Computed values

1T-SnSSe, at a pressure of 1 GPa; PBE+D3(BJ) (remark: doubtful); total (electronic + ionic) dielectric constant: 19.2
GeSn2N4 (P21/m), +3% biaxial strain in the (001) plane; PET-OMat-S (machine-learned potential); ΔE vs. the undeformed cell: 16.27 meV per atom; ⟨σ∥⟩ (tension positive): 5.432 GPa
YScAlN3 (P3m1); GGA-PBE; formation enthalpy: -1.52 eV atom⁻¹
Pb₅Si₃C₂ (Cm, No. 8); r²SCAN; crystal density: 8.026 g/cm³; average distance from each atom to its closest neighbor: 2.355 Å; lattice parameter along the a axis: 21.26 Å; cell length b: 3.246 Å; lattice constant c: 6.862 Å; conventional-cell β: 90.41 °
Te₅Se₇ (P1, No. 1), biaxial ε∥ = +2%, (001) plane; r²SCAN+D3(BJ); ΔE vs. the undeformed cell: 3.057 meV per atom; ⟨σ∥⟩ (tension positive): 0.842 GPa
Sr₂HfSnO₆ (P4/mmm, No. 123), at a pressure of 2.5 GPa; GGA-PBE; volume per atom: 13.9 Å^3/atom
Na₃TaNb₂O₉ (Amm2, No. 38); MACE-MPA-0 (machine-learned potential); formation enthalpy: -2.64 eV atom⁻¹
CoRhAl₂ (Imm2, No. 44); MACE-MPA-0 (machine-learned potential) (remark: without LO-TO splitting); highest phonon wavenumber at q = 0 (without LO–TO splitting): 344 1/cm
In2ScAlO6 (Cm), -1% uniaxial strain along [100]; GGA-PBE; volume per atom: 12.2 Å^3/atom
Sc2In2AlN5 (Imm2); GGA-PBE; maximum first-shell bond length around indium: 2.370 Å
Ni₂Al₅ (R3̄m, No. 166), biaxial ε∥ = -0.8%, (0001) plane; DFT-LDA; volume per atom: 13.4 Å^3/atom
Hg₆S₂SeTe₃ (Cm, No. 8); SevenNet-0 (machine-learned potential); bulk elastic modulus: 36 GPa